{"compound": "CaLaAl₂", "space_group": "Amm2", "method": "r²SCAN", "worst-axis resistivity scaling figure of merit ρ0 × λ [×10⁻¹⁶ Ω m²]": 28.3}
{"compound": "BaSr₃Ni", "space_group": "I4mm", "method": "r2SCAN+rVV10", "worst-axis resistivity scaling figure of merit ρ0 × λ [×10⁻¹⁶ Ω m²]": 62.0}
{"compound": "YZr2Rh", "space_group": "P4mm", "method": "r²SCAN", "worst-axis resistivity scaling figure of merit ρ0 × λ [×10⁻¹⁶ Ω m²]": 17.7, "degree of spin polarization of the current [%]": 11}
{"compound": "Ta6WRu5", "space_group": "Immm", "method": "r²SCAN", "worst-axis resistivity scaling figure of merit ρ0 × λ [×10⁻¹⁶ Ω m²]": 14.9}